Computed values

formula	symmetry	case	method	lowest q = 0 optical phonon frequency ν$_{opt}$ (minus sign if imaginary) [cm⁻¹]
SrAgPdGe2	I-4m2	-	PET-MAD-S 1.6 (machine-learned potential)	60.47
HfZrS$_2$Te$_2$	P$\bar{3}$m1	+1.5% biaxial strain in the (0001) plane, other dimensions held	rVV10	23.55
CaMg$_6$In$_2$	P4/mmm	-	GGA-PBEsol	55.43
Ga4NAs2P	R3m	-	PET-OMat-S (machine-learned potential)	49.01